crystal	space group	case	theory	calculated band gap [eV]
trigonal Ti<sub>2</sub>Ru<sub>3</sub>Ga(10-10)	#164	3.7 Å film	HSE06	0.00
monoclinic Sc<sub>6</sub>Se<sub>2</sub>S<sub>3</sub>(010)	#12	11.0 Å film	HSE06	0.00